Calculated properties

Compound  Symmetry  Theory  Result
CsAgTe₃  #15  r2SCAN+rVV10  highest principal lattice thermal conductivity (LTC) at 300 K from an r2SCAN phonon BTE calculation 0.44 W m⁻¹ K⁻¹
AsSe2  P-3m1  r2SCAN+rVV10  mass density 5.55 g/cm³; energy relative to the most stable decomposition products 106 meV per atom; cohesive energy (E_coh) 2.83 eV/atom; DOS(E_F) 0.47 per eV per atom